Calculated properties

Task: estimate the DFT-PBE result for ZrHf3O8 (C222) (remark: doubtful).
Answer: mh* (harmonic average over directions) 1.649 mₑ

Q: What does DFT-r2SCAN give for Al1 C1 N3 Ta3 (Pmm2, No. 25)?
A: The calculated density is 12.52 g/cc, the avg. NN distance rNN is 2.117 Å, the a-axis lattice constant is 3.035 Å, the lattice parameter b is 4.348 Å, the unit-cell parameter c is 6.271 Å and the average distance from Ta to its 6 nearest neighbors is 2.212 Å.

Task: estimate the DFT (LDA) result for a sheet of 2H-SnS2 (P-3m1) (4 layers).
Answer: calculated band-gap energy 1.20 eV
Experiment gives SnS2 (P-3m1) a band gap of 2.27 eV (monolayer).

Q: What does DFT (LDA) give for a (110)-oriented surface of titanium niobium silicide (TiNbSi4) (F222, No. 22) (thickness t = 8.3 Å)?
A: The work function φ is 4.45 eV.

Q: What does DFT-r2SCAN give for a (0001)-oriented surface of magnesium copper oxide (MgCuO3) (R-3, No. 148) (thickness t = 13.7 Å)?
A: The avg. NN distance rNN is 1.905 Å, the distance between the top and bottom atomic planes of the slab is 11.36 Å and the minimum atomic pair distance r_min is 1.832 Å.

Q: What does DFT-PBEsol give for neutral Mg_Al in aluminum gallium magnesium oxide (AlGaMgO4) (R3m, No. 160) (28-atom simulation cell)?
A: The mean outward relaxation of the nearest neighbours around the defect is 0.133 Å and the maximum host-atom displacement is 0.169 Å.

Q: What does revPBE+D3(BJ) give for neutral V_Sn in barium lead tin oxide (BaPbSn2O6) (Amm2, No. 38) (vs. pure elements, 30 atoms/cell) (remark: doubtful: it includes the strain energy of another functional's geometry)?
A: The defect formation enthalpy ΔHf is 7.34 eV.

Task: estimate the PBE+D3 result for intermetallic Sr3Ca3Au2Zn2 (Amm2, No. 38).
Answer: near-Fermi-level density of states (DOS, window half-width ≈ 0.4 eV) 0.710 states/eV per atom